DFT results

rev-vdW-DF2 predicts that the reaction H2* → 2 H* on Ru(10-15) precovered with 14.8 H per nm² (1.35 nm² cell) (remark: this method missed its lab check on clean surfaces' barriers; the layer has a lower arrangement that the search missed) has an E_a,app (from the gas-phase reactant) of -0.27 eV and a transition-state energy relative to that on the clean surface, both referenced to the gas phase of 0.23 eV.